{"compound": "ordered Cd₀.₆Zn₀.₄Se₀.₈Te₀.₂", "space_group": "Imm2", "method": "evGW0@PBEsol", "calculated direct band gap [eV]": 1.200}